First-principles data

Formula, Space group, System, Method, Integrated spin density summed over all Cd sites [electrons], Integrated spin density summed over all Ga sites [electrons], Integrated spin density summed over all In sites [electrons], Integrated spin density summed over all N sites [electrons]
wurtzite gallium(III) nitride, #186, "In–Cd defect pair (InGa–CdGa), charge +1, spin 1, about C1 symmetry", HSE06, 0.07, -0.07, 0.00, 2.00